Relaxed structures from a DFT study of the gas-phase ligand exchange Rh(CH2CHCH2)(CO)2 + In(CH3)3 → Rh(CH3)(CO)2 + In(CH2CHCH2)(CH3)2

They can include metastable forms and fragments. Learned potentials proposed many of the starting structures.

The reactants' complex (8 C, 14 H, 1 In, 2 O and 1 Rh atoms, singlet), relaxed in ωB97X-D3(BJ):
26
pbc="F F F"
Rh 0.001 1.404 0.679
C 0.084 0.487 2.635
H 0.092 1.395 3.251
H -0.62 -0.29 2.941
C 1.244 0.121 1.918
H 1.345 -0.912 1.568
C 2.045 1.122 1.325
H 2.837 0.829 0.632
H 2.193 2.076 1.846
C 0.43 2.278 -0.963
O 0.717 2.8 -1.932
C -1.903 1.523 0.598
O -3.038 1.584 0.58
In -0.376 -0.868 -0.982
C -1.67 -0.039 -2.508
H -1.193 0.793 -3.049
H -1.907 -0.82 -3.251
H -2.625 0.318 -2.092
C -1.287 -2.106 0.548
H -0.579 -2.402 1.338
H -1.676 -3.032 0.09
H -2.139 -1.592 1.02
C 1.721 -1.127 -1.469
H 1.825 -1.891 -2.258
H 2.158 -0.193 -1.857
H 2.322 -1.459 -0.608
